DFT results

crystal	functional	remark	thermochemical threshold energy at 0 K [eV]
gas-phase dissociative electron attachment e⁻ + SiCpF3 → SiCpF2⁻ (rearranged) + F	B2GP-PLYP-D3(BJ)//ωB97X-D3(BJ)	not checked against measurements	4.73
the gas-phase ion-pair formation e⁻ + SiCl3(OSiH3) → SiCl2(OSiH3)⁺ + Cl⁻ + e⁻	CCSD(T)//ωB97X-D3(BJ)	not checked against measurements	8.56
gas-phase dissociative ionization e⁻ + ZnMe(NHtBu) → Zn(NHtBu)⁺ + CH3 + 2 e⁻	ωB97M-V//ωB97X-D3(BJ)	not checked against measurements	10.68
the gas-phase ion-pair formation e⁻ + Co(SiCl3)(CO)4 → Co(SiCl3)(CO)3⁻ + CO⁺ + e⁻	B2GP-PLYP-D3(BJ)//ωB97X-D3(BJ)	not checked against measurements; the double hybrid and the other functionals disagree; spin-contaminated	14.34
gas-phase OH⁺ formation via e⁻ + SnCl2(OH)2 → SnCl2(OH) + OH⁺ + 2e⁻	PBE0-D3(BJ)//ωB97X-D3(BJ)	not checked against measurements	16.44
dissociation of an isolated ClOF molecule into ClO and F⁻ upon capture of a free electron	r²SCAN-D4//ωB97X-D3(BJ)	not checked against measurements	-1.60
gas-phase dissociative electron attachment e⁻ + MoCl2(OEt) → MoCl2⁻ + OEt	B2GP-PLYP-D3(BJ)//ωB97X-D3(BJ)	not checked against measurements; a structure keeps a stray imaginary mode	1.65
the gas-phase ion-pair formation e⁻ + CrOCl → CrCl⁺ + O⁻ + e⁻	CCSD(T)//ωB97X-D3(BJ)	not checked against measurements; some of this molecule's thresholds have a large triples correction	12.00
the gas-phase dissociative electron attachment e⁻ + MoCpCl(CO)3 → MoCp(CO)3 + Cl⁻	ωB97M-V//ωB97X-D3(BJ)	not checked against measurements	-0.40
the gas-phase dissociative ionization e⁻ + HfCp(NMe2) → Hf(NMe2) + Cp⁺ + 2 e⁻	r²SCAN-D4//ωB97X-D3(BJ)	not checked against measurements	12.37
gas-phase dissociative electron attachment e⁻ + SeH(NHMe) → SeH + NHMe⁻	r²SCAN-D4//ωB97X-D3(BJ)	not checked against measurements	1.76
dissociative electron ionisation of an isolated MoH2 molecule into MoH⁺, atomic hydrogen and 2 outgoing electrons	PBE0-D3(BJ)//ωB97X-D3(BJ)	not checked against measurements	10.02
the gas-phase dissociative electron attachment e⁻ + TiF2Cl → TiFCl⁻ + F	ωB97M-V//ωB97X-D3(BJ)	not checked against measurements; a ground state's spin is unsure	4.94
the gas-phase dissociative ionization e⁻ + Hf(NMe2)3(NEtMe) → Hf(NMe2)2(NEtMe)⁺ + NMe2 + 2 e⁻	PBE0-D3(BJ)//ωB97X-D3(BJ)	not checked against measurements	9.17
dissociative electron ionisation of an isolated TiHCl3 molecule into TiCl3⁺, atomic hydrogen and 2 outgoing electrons	CCSD(T)//ωB97X-D3(BJ)	not checked against measurements; some of this molecule's thresholds have a large triples correction	11.11
gas-phase dissociative ionization e⁻ + GaMe(OEt) → Ga(OEt)⁺ + CH3 + 2 e⁻	r²SCAN-D4//ωB97X-D3(BJ)	not checked against measurements	9.70